Q: What does r2SCAN give for Zr₂Rh₅Ge [Pbam]?
A: The unscreened intraband plasma energy is 2.72 eV, the smallest eigenvalue of the unscreened plasma frequency tensor is 2.19 eV, the first (lowest) plasmon energy is 13.88 eV, the total solar absorptance of an opaque surface is 46 %, the daylight transmission at 10 nm thickness is 15 % and the width of the photon-energy range with hyperbolic dispersion is 0.00 eV.